With r2SCAN + T-matrix and Boltzmann transport, we obtain for the Ta_Si defect in zinc blende CSi (charge +1, no free-carrier scattering, 1e20 defects/cm³) (remark: this method missed its lab check on dopants that give free carriers; the defect's scattering is probably a little low) a lattice thermal conductivity κL at 200 K of 201 W m⁻¹ K⁻¹, a lattice thermal conductivity κL at 400 K of 141 W m⁻¹ K⁻¹ and a lattice thermal conductivity κL at 600 K of 107 W m⁻¹ K⁻¹.